{"compound": "Ga3Zr", "space_group": "P6_3/mmc, No. 194", "method": "r2SCAN", "density ρ [g/cm^3]": 7.32, "cohesive energy per atom [eV atom⁻¹]": 3.94, "DOS at the Fermi level [per eV per atom]": 0.44}
{"compound": "As4La4Pd3", "space_group": "Imm2, No. 44", "method": "PBE", "ΔH_f [eV atom⁻¹]": -1.27}
{"compound": "BiNaPbTe3", "space_group": "Imm2, No. 44", "method": "r²SCAN+rVV10", "cell volume per atom [Å³ per atom]": 32.8}
{"compound": "AgF6I2P", "space_group": "P2/m, No. 10", "method": "r2SCAN", "magnetic moment per atom [μB/atom]": 0.00}